Computed values

[DFT-r2SCAN] Al5Ir (I4/mcm, tetragonal), H_i^0 defect, 24-atom supercell: electronic DOS in a window of about ±0.4 eV centered on the Fermi energy = 0.237 states/eV per atom
[r2SCAN+rVV10] CaPbS4Sr2 (P2/m, monoclinic), Pb_Ca^0 defect, 32-atom supercell: theoretical largest eigenvalue gap in the neighborhood of the Fermi level = 2.734 eV, theoretical highest occupied to lowest unoccupied eigenvalue gap = 2.734 eV
[DFT-HSE06] O2PdRb2 (Immm, orthorhombic), F_O defect, 1 of 14 replaced: ΔE_sub = -0.93 eV
[GAM] I2Sr (Pbca, orthorhombic), Cl_I defect (3-fold site), 1 of 16 replaced (remark: doubtful: it includes the strain energy of another functional's geometry): ΔE_sub = -0.89 eV
[PET-OMAD-S (machine-learned potential)] HfMo2Ta6 (C2/m, monoclinic): formation enthalpy = -0.08 eV atom⁻¹
[DFT-PBEsol] Ga3AlNAs3 (Pmm2), Ti substituting for Ga (site 3 of 3), 1 in 12: ΔE_sub = -1.57 eV
[DFT-r2SCAN] ordered Sn0.3Ge0.6Si0.1 (Cm, monoclinic), Sb_Sn defect (site 1 of 3), 1 of 9 replaced: ΔE_sub = 0.73 eV
[DFT-HSE06] Cu3PS4 (I-42m, tetragonal), As_P defect, 1 of 4 replaced (remark: doubtful: it includes the strain energy of another functional's geometry): ΔE_sub = 0.83 eV
[DFT-HSE06] CoCuInBi (Pmc21), (010) surface, 5.5 Å film: theoretical bandgap = 0.00 eV
[DFT-r2SCAN] GaN6Sc3Y2 (C2/m, monoclinic), V_Sc^0 defect (site 1 of 2), 36-atom supercell: average displacement of first-nearest-neighbor atoms away from the defect site = 0.266 Å, largest atomic shift in the host crystal = 0.379 Å
[DFT-PBEsol] Zr3Mn2Au (P4/mmm), (110) surface, 4.5 Å film: theoretical bandgap = 0.00 eV
[DFT-r2SCAN] AlCoNb2Ru (C2/c, monoclinic): mean atomic volume = 15.3 Å^3/atom
[DFT (LDA)] Zr4CuSe4S4 (F-43m) (remark: doubtful: it includes the strain energy of another functional's geometry): formation enthalpy = -1.40 eV atom⁻¹
[DFT-HSE06] (1 0 0)-oriented AuBr4Cl2Cs2Cu surface (I4/mmm, tetragonal), film 14.9 angstroms in thickness: specific surface energy = 0.08 J/m^2
[DFT-HSE06] (11-20)-oriented Ba6Pd2Zn surface (P-31m, trigonal), film 3.9 angstroms in thickness: theoretical bandgap = 0.00 eV
[SevenNet-0 (machine-learned potential)] Au2SnSrZn (I-4m2, tetragonal), Cu_Zn defect, 1 of 5 replaced: ΔE_sub = 0.35 eV